First-principles data

compound  case  functional  remark  mean energy of the second-lowest majority-spin Ti d level in the conduction band (above the valence band edge) [eV]  bottom of the second-lowest majority-spin Ti d level in the conduction band (above the valence band edge) [eV]  top of the second-lowest majority-spin Ti d level in the conduction band (above the valence band edge) [eV]  filling of the second-lowest majority-spin Ti d level in the conduction band [%]  share on Ti of the second-lowest majority-spin Ti d level in the conduction band [%]
InGaZnO4 (R3m) with Ti on 25% of the Ga sites (3.1×10²¹ cm⁻³)  crystal with Ga and Zn in separate layers, periodic array of neutral dopants, at the undoped r2SCAN lattice, no spin-orbit coupling  r²SCAN  not checked against measurements; dopant states pin the Fermi level, so the carrier count is an estimate  3.89  3.52  4.47  1  75
ZnO (P63mc) with Ti on 2.78% of the Zn sites (1.2×10²¹ cm⁻³)  periodic array of neutral dopants, at the undoped r2SCAN lattice, no spin-orbit coupling  HSE06 on r2SCAN geometries  not checked against measurements  5.24  4.92  5.45  0.0  54
InGaZnO4:Ti (R3m, 11.1% substitution on the In site, [Ti] = 1.4×10²¹ cm⁻³)  crystalline, separate Ga and Zn layers, periodic dopants (q = 0), undoped r2SCAN cell, w/o SOC  r²SCAN  not checked against measurements; its carriers are neither clearly free nor bound  3.33  3.33  3.34  0.0  75
P63mc ZnO containing 2.6×10²¹ cm⁻³ of Ti_Zn substitutional defects (6.25% of Zn sites)  neutral dopants in a periodic supercell, undoped r2SCAN lattice parameters, without SOC  LAK on r2SCAN geometries  not checked against measurements; dopant states pin the Fermi level, so the carrier count is an estimate  4.75  4.31  5.34  0.0  62
InGaZnO4:Ti (R3m, 11.1% substitution on the Zn site, [Ti] = 1.4×10²¹ cm⁻³)  crystalline, separate Ga and Zn layers, periodic dopants (q = 0), undoped r2SCAN cell, w/o SOC  r²SCAN  not checked against measurements; dopant states pin the Fermi level, so the carrier count is an estimate  4.03  3.97  4.12  0.0  73